atomic Co adsorbed on Si-terminated CoSi2(111) precovered with 8.1 O per nm², 1.12 nm² cell by optB88-vdW//rev-vdW-DF2 (remark: the same calculation in rev-vdW-DF2 missed its lab check on clean surfaces; the surface itself rearranges; the layer rearranges into a lower form than its reference; the layer has a lower arrangement that the search missed; the search may have missed a lower arrangement of the layer; may include a further rebuilding of the surface) -> ΔE_form vs. Co(s) -0.79 eV, weakening of adsorption relative to the clean surface (positive if weaker) -0.58 eV
amorphous InGaZnO4 of low density (5.53 g/cm³), In atom (neighbours O at 2.10, 2.12, 2.13 and 2.15 Å; nearest metal Ga at 3.08 Å; 2.22 Å from the defect) at an O vacancy holding one H (charge 0; as H on metal; the missing O was bonded to 2 In and 1 Ga; nearest metals In at 1.9 Å, Ga at 2.0 Å, In at 2.2 Å, Zn at 3.9 Å and Zn at 3.9 Å) by r2SCAN (remark: a learned potential made the glass; this form is never the stable one in HSE06) -> s-projected atomic spin population (PAW sphere) 0.059 electrons, spin-up minus spin-down p occupancy of the atom's PAW sphere 0.051 electrons, d contribution to the atomic spin moment inside the PAW sphere 0.011 electrons